DFT results

Calculations on the (110) surface of Hf2TaNi (P4/mmm) (13.2 Å film) with HSE06 yield a theoretical band gap of 0.00 eV.

With PBEsol, we obtain for SnInBaH (P3m1) a theoretical band gap of 0.39 eV.

Calculations on W3Mo2S5Se5 (Cm) with optB88-vdW yield a theoretical band gap of 0.96 eV.

Calculations on B2 GaRh (110) (6.4 Å film) with WC yield a theoretical band gap of 0.00 eV.

With v2-sregTM, we obtain for a nanosheet of TaBSe (R-3m) (1 layer) a theoretical band gap of 0.00 eV.

Calculations on Sn2Ru2Mg (100) (P4/mbm) (11.2 Å film) with optB88-vdW yield a theoretical band gap of 0.00 eV.

Calculations on the (001) surface of Ti2NbIn (Cmcm) (7.1 Å film) with HSE06 yield a theoretical band gap of 0.00 eV.

With PBEsol+DMFT, we obtain for the (010) surface of CrPd2Au6 (C2/m) (4.0 Å film) (remark: not the ground state) a theoretical band gap of 0.00 eV.

Calculations on HfNiSi3 (Cmmm) with HISS yield a theoretical band gap of 0.00 eV.

With HISS, we obtain for Zr3Fe2Si4 (C2/m) a theoretical band gap of 0.00 eV.

With revPBE0, we obtain for Zn2Cd3Se3TeS (Cm) a theoretical band gap of 2.03 eV.

With HSE06, we obtain for the (100) surface of BaRuIrGe2 (I-4m2) (8.5 Å film) a theoretical band gap of 0.17 eV.

Calculations on Cd2Hg2MgZn5Se10 (Pm) with r²SCAN50 yield a theoretical band gap of 3.58 eV.

Calculations on Mg3Sr4 (110) (I4/mmm) (8.6 Å film) with r²SCAN+D3(BJ)-ATM+SOC yield a theoretical band gap of 0.00 eV.

Calculations on a (001)-oriented film of Al3Fe4 (about 10 Å thick ({100} on the underlying cubic axes), with Ga for the outermost Al) with r2SCAN yield a theoretical band gap of 0.00 eV.

Calculations on the (110) surface of Ta2Nb5 (I4/mmm) (9.3 Å film) with PBEsol yield a theoretical band gap of 0.00 eV.

Calculations on GaNa3I4 (100) (I4/mmm) (12.8 Å film) with HSE06 yield a theoretical band gap of 3.27 eV.

Calculations on AlCuCoIr (110) (F-43m) (6.2 Å film) with HSE03 yield a theoretical band gap of 0.00 eV.

Calculations on SnCuBaSb (100) (Cmcm) (11.8 Å film) with HISS yield a theoretical band gap of 0.00 eV.

With HSE12s, we obtain for ZnHg2Te3 (P3m1) a theoretical band gap of 0.53 eV.

With evGW0@r²SCAN, we obtain for a sheet of CoI3 (R-3) (1 layer) a theoretical band gap of 3.08 eV.

With PBEsol, we obtain for Rh5Pt (P4/mmm) a theoretical band gap of 0.00 eV.

Calculations on rubidium ozonide (010) (P2_1/c) (14.1 Å film) with PBEsol yield a theoretical band gap of 0.00 eV.

Calculations on a (100)-oriented film of SnPd2Ca (about 8 Å thick (on the ordered crystal's own axes)) with vdW-DF3-opt2 yield a theoretical band gap of 0.00 eV.

With r²SCAN+D3(BJ)+SOC, we obtain for LaAgSi (Cmcm) a theoretical band gap of 0.00 eV.

Calculations on a nanosheet of VTi3Te8 (R-3m) (1 layer) with HSE06+D3(BJ) yield a theoretical band gap of 0.00 eV.

Calculations on PbCd3Se2S2 (Pmm2) with r2SCAN yield a theoretical band gap of 1.36 eV.

With PBEsol, we obtain for the (100) surface of Ti4Mo3 (C2/m) (9.5 Å film) a theoretical band gap of 0.00 eV.

With HSE12s, we obtain for AlWMo3Nb (Cm) a theoretical band gap of 0.00 eV.

With HSE06, we obtain for the (010) surface of FeGaGe (Fddd) (4.3 Å film) a theoretical band gap of 0.00 eV.

Calculations on Sn6AuPdSb2 (100) (C2) (5.8 Å film) with r2SCAN yield a theoretical band gap of 0.00 eV.

Calculations on the (110) surface of LiTl (Pm-3m) (21.7 Å film) with rev-vdW-DF2 yield a theoretical band gap of 0.00 eV.